DFT results

With LDA, we obtain for GeSi₂ (space group P3̄m1) ((0001)-plane biaxial strain: +1%) an average electron effective mass of 0.27 m₀.
With GGA-PBEsol, we obtain for In2AsSb (space group P-4m2) (remark: without LO-TO splitting) a highest phonon wavenumber at q = 0 (without LO–TO splitting) of 199 cm^-1.
With HSE06@PBE, we obtain for GaAl₃As₄ (space group Amm2) ((100)-plane biaxial strain: +1.2%) a computed electronic band gap of 1.72 eV. As measured, unstrained Ga0.25Al0.75As (alloy, F-43m) has a band gap of 2.0 eV (300 K, indirect, Schottky barrier photoresponse).
With PBE0+D3(BJ), we obtain for Y₃In₂Al₂GaN₈ (space group Cm) (under uniaxial strain of -2.4% in the [100] direction) a computed electronic band gap of 3.12 eV.
Calculations on CaCu5-type SrCu₅ ((0001)-plane biaxial strain: +3%) with GGA-PBEsol yield a computed electronic band gap of 0.00 eV.
With GGA-PBEsol, we obtain for Ru₂GeSi (space group Pmn2₁) a theoretical density of 9.058 g/cc, a mean distance to the closest neighbouring atom of 2.454 angstrom, a lattice parameter along the a axis of 2.975 angstrom, a unit-cell parameter b of 5.861 angstrom, a lattice constant c of 6.370 angstrom and an avg. NN distance at the Ru site (10 neighbors) of 2.658 angstrom.
Calculations on Co5Ni (space group P2/m) (+1.5% biaxial strain in the (001) plane) with CHGNet 0.3.0 (machine-learned potential) yield an average volume per atom of 11.1 Å3/atom.
Calculations on Pt2Ni2GeSi3 (space group Pm) (-2% biaxial strain in the (010) plane) with GGA-PBE yield a lattice parameter along the a axis of 5.308 angstrom, a unit-cell parameter b of 3.614 angstrom, a lattice constant c of 5.822 angstrom, a theoretical density of 9.879 g/cc, a mean distance to the closest neighbouring atom of 2.345 angstrom and a shortest Si nearest-neighbour distance of 2.266 angstrom.
Calculations on MnGa4 (space group Im-3m) (+3.6% biaxial strain in the (001) plane, other dimensions held) with GGA-PBEsol yield a net spin moment of 0.00 μ_B/atom.
With GGA-PBEsol, we obtain for CuAu-ordered GaInP2 (space group P-4m2) (+2.4% biaxial strain in the (001) plane) an average volume per atom of 23.1 Å3/atom.
With GGA-PBEsol, we obtain for Li₄Cl₃Br (space group C2/m) ((010)-plane biaxial strain: -1.2%) a lattice parameter along the a axis of 11.93 angstrom, a unit-cell parameter b of 3.671 angstrom, a lattice constant c of 6.245 angstrom, a theoretical density of 2.639 g/cc, a mean distance to the closest neighbouring atom of 2.506 angstrom and a shortest Li nearest-neighbour distance of 2.471 angstrom.
Calculations on NaCoO2 (space group P-3m1) with GW (G₀W₀@PBE) yield a computed electronic band gap of 1.99 eV.
With GGA-PBE, we obtain for YScAlN₃ (space group P2/c) a computed electronic band gap of 0.38 eV.
With HSE03, we obtain for GeSiO₄ (space group Cmmm) a computed min. direct gap of 4.407 eV.
Calculations on A15 Nb₃Bi with GGA-PBE yield an average volume per atom of 19.4 Å3/atom.
With PET-MAD-S 1.6 (machine-learned potential), we obtain for Si₄GeSn₃ (space group Cm) a GH of 34.62 GPa, a Young's modulus E in the Hill approximation of 87.65 GPa, a VRH Poisson's ratio of 0.266, a Vickers hardness HV from an empirical formula of 5.227 GPa, a longitudinal wave velocity of the polycrystalline aggregate of 4.977 km s⁻¹ and an isotropic aggregate VS of 2.811 km s⁻¹.